First-principles data

Task: estimate the SevenNet-0 (machine-learned potential) result for SiGeO4 (P-421m).
Answer: E_form -2.13 eV per atom

Task: estimate the MACE-MPA-0 (machine-learned potential) result for CrNbS4 (Cmmm).
Answer: E_form -0.66 eV per atom